First-principles data

Calculations on Co<sub>3</sub>CuAg<sub>2</sub>Sn<sub>2</sub> (space group Pmm2, No. 25) with DFT-PBE (remark: doubtful: it includes the strain energy of another functional's geometry) yield a ΔH<sub>mix</sub> relative to Co<sub>3</sub>Cu<sub>3</sub>Sn<sub>2</sub> (Pmm2) and Co<sub>3</sub>Ag<sub>3</sub>Sn<sub>2</sub> (Pmm2) of 29.88 meV per atom.